According to r2SCAN+rVV10 shifted to the HSE06 gap, monoclinic CrNaP2Se6 (space group C2, #5) has a calculated onset above band gap of 0.15 eV, an onset of direct absorption at 10 per μm of 2.59 eV, a direct absorption at 589 nm of 1.3 per μm and an efficiency of an ideal solar cell 0.5 μm thick by direct absorption of 18.9 %.